Ti2Ni [Fd-3m], -2.4% uniaxial strain along [001] / GGA-PBEsol / density 5.963 g/cm³ / mean distance to the nearest neighbour 2.491 Å / shortest distance from Ti to its first shell of neighbours 2.421 Å / longest distance from Ti to its first shell of neighbours 2.996 Å / mean transverse strain 0.956 %